DFT results

crystal	symmetry	system	method	remark	calculated minimum direct band gap [eV]	experimental value
Cs$_2$InSb	Amm2, #38	-	hybrid DFT (HSE06)	-	0.606	-
SrAs$_3$	C2/m, #12	-	r²SCANh	-	1.311	-
GeSi$_2$C$_3$	P3m1, #156	-	hybrid DFT (HSE06)	-	4.041	-
BeGeSb$_2$	I$\bar{4}$2d, #122	-	revTPSS	doubtful: the gap is so narrow that the bands may be crossed or inverted	0.422	-
PtSeO4	I-4	-	DFT (r2SCAN)	doubtful: two programs disagree under PBEsol	1.815	-
baddeleyite-type TiO2	P21/c	+4.5% shear strain between [100] and [010]	hybrid DFT (HSE06)	-	3.951	unstrained TiO2 (anatase, I41/amd): smallest direct gap 3.5 eV
Ru$_4$Al$_3$In$_9$	P1, #1	-	hybrid DFT (HSE06)	-	0.941	-
Rh2O3(II)-type Ga$_2$O$_3$	-	-	r²SCAN+rVV10	-	3.455	Ga2O3 (β, C2/m): smallest direct gap 4.9 eV (ARPES)
In$_3$GaP$_2$Sb$_2$	Cm, #8	at 2 GPa	DFT (r2SCAN)	doubtful: the gap is so narrow that the bands may be crossed or inverted	0.105	-
CaIn$_2$Se$_4$	Fd$\bar{3}$m, #227	-	DD-RSH-CAM	-	2.136	-
TiPtS$_2$Se$_2$	C2/m, #12	-	GW (G₀W₀@HSE06)	doubtful	1.087	-
GaAlAs$_2$	C2/m, #12	fixed GaAlP$_2$ cell	vdW-DF-C09	doubtful: the gap is so narrow that the bands may be crossed or inverted	0.385	-
Y2H2SeS3	Pm	+1.5% uniaxial strain along [010], other dimensions held	DFT (r2SCAN)	-	2.753	-
AgAu$_2$TeSe$_3$I	Cm, #8	+1.5% [001] uniaxial strain	RS-DDH	-	1.467	-
CsAgI$_2$	P4/nmm, #129	-	hybrid DFT (HSE06)	-	3.135	-
orthorhombic HgO	-	sheared by +1.12% between the [100] and [001] axes	r²SCAN-L	doubtful: the k-points may have missed a band edge, or a crossing of bands	1.772	-